First-principles data

We ran PET-OMat-S (machine-learned potential) on Cd1 Co1 Mg2 Zn2 (space group C2/m, monoclinic) and found that its G_VRH is 37.08 GPa, its isotropic Young's modulus in the Voigt–Reuss–Hill (VRH) scheme is 95.23 GPa, its VRH Poisson's ratio is 0.284, its vL (polycrystal) is 4.623 km s⁻¹, its aggregate shear-wave velocity VS is 2.539 km s⁻¹ and its ΘD (elastic) is 328.5 K.

When 1T-titanium ditelluride (space group P-3m1, trigonal) (uniaxially strained by +1.5% along [1-100]) is calculated with r2SCAN+D3(BJ), the lowest optical phonon frequency at Γ (imaginary shown as negative) is 103.6 cm⁻¹.